CdZn4S5 [R3m] by PBEsol -> electron band mass 0.16 m₀